Simulation summary

Mn(CO)5Br crystal, molecular crystal in the Pnma structure, primitive cell containing 4 formula units | r2SCAN+rVV10//rev-vdW-DF2 (remark: the same calculation in rev-vdW-DF2 missed its lab check on differences between like compounds; melting and decomposition are ignored) | log10 of the vapor pressure in Pa (-25 °C): -2.8 | log10 of the vapor pressure in Pa (25 °C): 0.3 | log10 of the vapor pressure in Pa (75 °C): 2.5 | sublimation temperature at a vapor pressure of 1 Torr: 339 K
solid Ru(C5H4Me)(CO)2Cl, P21/c molecular crystal with 4 formula units in the primitive unit cell | r2SCAN-D4//rev-vdW-DF2 (remark: the same calculation in rev-vdW-DF2 missed its lab check on differences between like compounds; melting and decomposition are ignored; this method overstates metal-organics' vapor pressures, on average over tenfold) | log10 of the vapor pressure in Pa (25 °C): -0.6 | log10 of the vapor pressure in Pa (50 °C): 0.7 | log10 of the vapor pressure in Pa (100 °C): 2.6 | log10 of the vapor pressure in Pa (150 °C): 4.1 | sublimation temperature at a vapor pressure of 1 Torr: 358 K
solid Sn(iPr-amd)2, molecular crystal, space group Pbca, 8 formula units per primitive cell | PBE0-D4//rev-vdW-DF2 (remark: the same calculation in rev-vdW-DF2 missed its lab check on differences between like compounds; melting and decomposition are ignored; this method overstates metal-organics' vapor pressures, on average over tenfold) | log10 of the vapor pressure in Pa (25 °C): -0.9 | log10 of the vapor pressure in Pa (100 °C): 2.8 | log10 of the vapor pressure in Pa (150 °C): 4.5 | log10 of the vapor pressure in Pa (200 °C): 5.8 | sublimation temperature at a vapor pressure of 1 Torr: 357 K
HfBr4 crystal, molecular crystal, space group Pa-3, 8 formula units per primitive cell, hypothetical packing copied from the Ti analogue | r2SCAN+rVV10//rev-vdW-DF2 (remark: the same calculation in rev-vdW-DF2 missed its lab check on differences between like compounds; melting and decomposition are ignored; the real compound may be bridged, and far less volatile) | log10 of the vapor pressure in Pa (-50 °C): 0.0 | log10 of the vapor pressure in Pa (0 °C): 2.5 | log10 of the vapor pressure in Pa (25 °C): 3.4 | log10 of the vapor pressure in Pa (50 °C): 4.2 | sublimation temperature at a vapor pressure of 1 Torr: 264 K
solid Cu(C15H21N2)2 (C15H21N2 has SMILES CN=C(C=C(C)[N-]CC(C)C)c1ccccc1), C2/c molecular crystal with 2 formula units in the primitive unit cell | r2SCAN+rVV10//rev-vdW-DF2 (remark: the same calculation in rev-vdW-DF2 missed its lab check on differences between like compounds; melting and decomposition are ignored) | log10 of the vapor pressure in Pa (25 °C): -9.9 | log10 of the vapor pressure in Pa (150 °C): -0.7 | log10 of the vapor pressure in Pa (200 °C): 1.7 | log10 of the vapor pressure in Pa (250 °C): 3.5 | sublimation temperature at a vapor pressure of 1 Torr: 485 K
solid Co(tBu-amd)2, molecular crystal, space group Aea2, 2 formula units per primitive cell | r2SCAN-D4//rev-vdW-DF2 (remark: the same calculation in rev-vdW-DF2 missed its lab check on differences between like compounds; melting and decomposition are ignored; this method overstates metal-organics' vapor pressures, on average over tenfold; a very soft mode may overstate the entropy and pressure) | log10 of the vapor pressure in Pa (25 °C): 1.0 | log10 of the vapor pressure in Pa (75 °C): 3.7 | log10 of the vapor pressure in Pa (125 °C): 5.7 | sublimation temperature at a vapor pressure of 1 Torr: 317 K
solid Ga(Me)3, C2/c molecular crystal with 8 formula units in the primitive unit cell | r2SCAN+rVV10//rev-vdW-DF2 (remark: the same calculation in rev-vdW-DF2 missed its lab check on differences between like compounds; melting and decomposition are ignored; a very soft mode may overstate the entropy and pressure) | log10 of the vapor pressure in Pa (-125 °C): -5.2 | log10 of the vapor pressure in Pa (-75 °C): -0.2 | log10 of the vapor pressure in Pa (-25 °C): 2.7 | log10 of the vapor pressure in Pa (25 °C): 4.6 | sublimation temperature at a vapor pressure of 1 Torr: 237 K
solid BBr3, molecular crystal, space group P63/m, 2 formula units per primitive cell | PBE0-D4//rev-vdW-DF2 (remark: the same calculation in rev-vdW-DF2 missed its lab check on differences between like compounds; melting and decomposition are ignored; the crystal's vibrations may need more k-points) | log10 of the vapor pressure in Pa (-100 °C): -2.3 | log10 of the vapor pressure in Pa (-50 °C): 1.2 | log10 of the vapor pressure in Pa (0 °C): 3.3 | log10 of the vapor pressure in Pa (25 °C): 4.1 | sublimation temperature at a vapor pressure of 1 Torr: 243 K
solid Zn2(C6H14NO)2(Et)2 (C6H14NO has SMILES CC([O-])CCN(C)C), P-1 molecular crystal with 2 formula units in the primitive unit cell | PBE0-D4//rev-vdW-DF2 (remark: the same calculation in rev-vdW-DF2 missed its lab check on differences between like compounds; melting and decomposition are ignored; this method overstates metal-organics' vapor pressures, on average over tenfold; the volume may be wrong, to judge by measurements) | log10 of the vapor pressure in Pa (25 °C): -1.4 | log10 of the vapor pressure in Pa (125 °C): 3.5 | log10 of the vapor pressure in Pa (175 °C): 5.1 | log10 of the vapor pressure in Pa (225 °C): 6.3 | sublimation temperature at a vapor pressure of 1 Torr: 364 K
solid Rh(cod)(C5H5), hypothetical molecular crystal built by substitution into the Co analogue's structure, P21/c, 4 f.u. per primitive cell | r2SCAN+rVV10//rev-vdW-DF2 (remark: the same calculation in rev-vdW-DF2 missed its lab check on differences between like compounds; melting and decomposition are ignored; a very soft mode may overstate the entropy and pressure) | log10 of the vapor pressure in Pa (25 °C): -2.3 | log10 of the vapor pressure in Pa (50 °C): -0.9 | log10 of the vapor pressure in Pa (100 °C): 1.4 | log10 of the vapor pressure in Pa (150 °C): 3.0 | sublimation temperature at a vapor pressure of 1 Torr: 395 K
solid Ga2(C12H18N2O2)(Me)4 (C12H18N2O2 has SMILES CC([O-])=CC(C)=NCCN=C(C)C=C(C)[O-]), hypothetical molecular crystal isostructural with the Al analogue, space group P-1, 1 f.u. per primitive cell | r2SCAN-D4//rev-vdW-DF2 (remark: the same calculation in rev-vdW-DF2 missed its lab check on differences between like compounds; melting and decomposition are ignored; this method overstates metal-organics' vapor pressures, on average over tenfold) | log10 of the vapor pressure in Pa (25 °C): -5.6 | log10 of the vapor pressure in Pa (125 °C): 0.5 | log10 of the vapor pressure in Pa (175 °C): 2.5 | log10 of the vapor pressure in Pa (225 °C): 4.1 | sublimation temperature at a vapor pressure of 1 Torr: 437 K
solid Ru(C5Me5)2, molecular crystal, space group Cmce, 2 formula units per primitive cell, hypothetical packing copied from the Fe analogue | r2SCAN-D4//rev-vdW-DF2 (remark: the same calculation in rev-vdW-DF2 missed its lab check on differences between like compounds; melting and decomposition are ignored; this method overstates metal-organics' vapor pressures, on average over tenfold) | log10 of the vapor pressure in Pa (25 °C): 0.2 | log10 of the vapor pressure in Pa (75 °C): 2.5 | log10 of the vapor pressure in Pa (125 °C): 4.1 | log10 of the vapor pressure in Pa (175 °C): 5.4 | sublimation temperature at a vapor pressure of 1 Torr: 339 K
solid Zr2(C6H18N4Si)2(NMe2)4 (C6H18N4Si has SMILES CN(C)[Si]([N-2])(N(C)C)N(C)C), C2/c molecular crystal with 2 formula units in the primitive unit cell | PBE0-D4//rev-vdW-DF2 (remark: the same calculation in rev-vdW-DF2 missed its lab check on differences between like compounds; melting and decomposition are ignored; this method overstates metal-organics' vapor pressures, on average over tenfold) | log10 of the vapor pressure in Pa (25 °C): -3.4 | log10 of the vapor pressure in Pa (175 °C): 4.4 | log10 of the vapor pressure in Pa (225 °C): 5.9 | log10 of the vapor pressure in Pa (275 °C): 7.1 | sublimation temperature at a vapor pressure of 1 Torr: 391 K
solid Ni(C4H11NO)(acac)2 (C4H11NO has SMILES CN(C)CCO), P-1 molecular crystal with 2 formula units in the primitive unit cell | PBE0-D4//rev-vdW-DF2 (remark: the same calculation in rev-vdW-DF2 missed its lab check on differences between like compounds; melting and decomposition are ignored; this method overstates metal-organics' vapor pressures, on average over tenfold) | log10 of the vapor pressure in Pa (25 °C): -4.3 | log10 of the vapor pressure in Pa (125 °C): 1.6 | log10 of the vapor pressure in Pa (175 °C): 3.6 | log10 of the vapor pressure in Pa (225 °C): 5.1 | sublimation temperature at a vapor pressure of 1 Torr: 410 K
solid Si3O2Cl8 (SMILES Cl[Si](Cl)(Cl)O[Si](Cl)(Cl)O[Si](Cl)(Cl)Cl), molecular crystal, space group Pnma, 4 formula units per primitive cell | PBE0-D4//rev-vdW-DF2 (remark: the same calculation in rev-vdW-DF2 missed its lab check on differences between like compounds; melting and decomposition are ignored; a very soft mode may overstate the entropy and pressure) | log10 of the vapor pressure in Pa (0 °C): -2.2 | log10 of the vapor pressure in Pa (25 °C): -0.7 | log10 of the vapor pressure in Pa (50 °C): 0.7 | log10 of the vapor pressure in Pa (100 °C): 2.8 | sublimation temperature at a vapor pressure of 1 Torr: 356 K
solid In2(C6H12NO)2(Me)4 (C6H12NO has SMILES CC([O-])=NC(C)(C)C), molecular crystal, space group P-1, hypothetical packing copied from the Al analogue | r2SCAN+rVV10//rev-vdW-DF2 (remark: the same calculation in rev-vdW-DF2 missed its lab check on differences between like compounds; melting and decomposition are ignored) | log10 of the vapor pressure in Pa (25 °C): -1.9 | log10 of the vapor pressure in Pa (75 °C): 0.9 | log10 of the vapor pressure in Pa (125 °C): 3.0 | sublimation temperature at a vapor pressure of 1 Torr: 377 K
solid Ru(C6H5O)(C5H5) (C6H5O has SMILES [O-]C=C1C=CC=C1), molecular crystal, space group P212121, 4 formula units per primitive cell, hypothetical packing copied from the Fe analogue | r2SCAN+rVV10//rev-vdW-DF2 (remark: the same calculation in rev-vdW-DF2 missed its lab check on differences between like compounds; melting and decomposition are ignored) | log10 of the vapor pressure in Pa (25 °C): -2.2 | log10 of the vapor pressure in Pa (50 °C): -0.8 | log10 of the vapor pressure in Pa (100 °C): 1.4 | log10 of the vapor pressure in Pa (150 °C): 3.1 | sublimation temperature at a vapor pressure of 1 Torr: 392 K
solid Zr(C13H14)Br2 (C13H14 has SMILES CC(C)(c1ccc[cH-]1)c1ccc[cH-]1), molecular crystal, space group P21/m, 2 formula units per primitive cell | rev-vdW-DF2 (remark: this method missed its lab check on differences between like compounds; melting and decomposition are ignored; this method overstates metal-organics' vapor pressures, on average over tenfold; this functional's sublimation energies depend on the pseudopotentials) | log10 of the vapor pressure in Pa (25 °C): -6.0 | log10 of the vapor pressure in Pa (150 °C): 0.3 | log10 of the vapor pressure in Pa (200 °C): 1.8 | log10 of the vapor pressure in Pa (250 °C): 3.1 | sublimation temperature at a vapor pressure of 1 Torr: 484 K
Ga(C2H7N)H3(cr) (SMILES code CNC for C2H7N), C2/c molecular crystal with 4 formula units in the primitive unit cell | PBE0-D4//rev-vdW-DF2 (remark: the same calculation in rev-vdW-DF2 missed its lab check on differences between like compounds; melting and decomposition are ignored; this method overstates metal-organics' vapor pressures, on average over tenfold) | log10 of the vapor pressure in Pa (-25 °C): -1.2 | log10 of the vapor pressure in Pa (25 °C): 1.4 | log10 of the vapor pressure in Pa (75 °C): 3.3 | sublimation temperature at a vapor pressure of 1 Torr: 316 K
solid Ga2(dmae)2Cl4, P21/c molecular crystal with 2 formula units in the primitive unit cell | rev-vdW-DF2 (remark: this method missed its lab check on differences between like compounds; melting and decomposition are ignored; this method overstates metal-organics' vapor pressures, on average over tenfold; this functional's sublimation energies depend on the pseudopotentials) | log10 of the vapor pressure in Pa (25 °C): -7.3 | log10 of the vapor pressure in Pa (175 °C): 0.5 | log10 of the vapor pressure in Pa (225 °C): 2.1 | log10 of the vapor pressure in Pa (275 °C): 3.3 | sublimation temperature at a vapor pressure of 1 Torr: 499 K
PbBr2 crystal, chain structure, space group Pnma, 4 formula units per primitive cell | r2SCAN-D4//rev-vdW-DF2 (remark: the same calculation in rev-vdW-DF2 missed its lab check on differences between like compounds; melting and decomposition are ignored; the crystal's vibrations may need more k-points) | log10 of the vapor pressure in Pa (25 °C): -15.3 | log10 of the vapor pressure in Pa (425 °C): 1.5 | log10 of the vapor pressure in Pa (475 °C): 2.4 | log10 of the vapor pressure in Pa (525 °C): 3.1 | sublimation temperature at a vapor pressure of 1 Torr: 733 K
solid Ga2(C8H15N2)2(Et)4 (C8H15N2 has SMILES CCC(C)N=C1CCC[N-]1), hypothetical molecular crystal built by substitution into the Al analogue's structure, P21/c, 2 f.u. per primitive cell | r2SCAN-D4//rev-vdW-DF2 (remark: the same calculation in rev-vdW-DF2 missed its lab check on differences between like compounds; melting and decomposition are ignored; this method overstates metal-organics' vapor pressures, on average over tenfold) | log10 of the vapor pressure in Pa (25 °C): -1.7 | log10 of the vapor pressure in Pa (75 °C): 1.2 | log10 of the vapor pressure in Pa (125 °C): 3.3 | log10 of the vapor pressure in Pa (175 °C): 5.0 | sublimation temperature at a vapor pressure of 1 Torr: 368 K
solid Ga(C4H11N)(Me)Cl2 (C4H11N has SMILES CC(C)(C)N), molecular crystal, space group P212121, 4 formula units per primitive cell, hypothetical packing copied from the Al analogue | r2SCAN+rVV10//rev-vdW-DF2 (remark: the same calculation in rev-vdW-DF2 missed its lab check on differences between like compounds; melting and decomposition are ignored) | log10 of the vapor pressure in Pa (25 °C): -4.0 | log10 of the vapor pressure in Pa (100 °C): 0.0 | log10 of the vapor pressure in Pa (150 °C): 1.9 | log10 of the vapor pressure in Pa (200 °C): 3.4 | sublimation temperature at a vapor pressure of 1 Torr: 429 K
solid Ta2Cl10, molecular crystal, space group C2/m, 3 formula units per primitive cell | rev-vdW-DF2 (remark: this method missed its lab check on differences between like compounds; melting and decomposition are ignored; this functional's sublimation energies depend on the pseudopotentials) | log10 of the vapor pressure in Pa (25 °C): 0.2 | log10 of the vapor pressure in Pa (75 °C): 2.3 | log10 of the vapor pressure in Pa (125 °C): 3.8 | sublimation temperature at a vapor pressure of 1 Torr: 344 K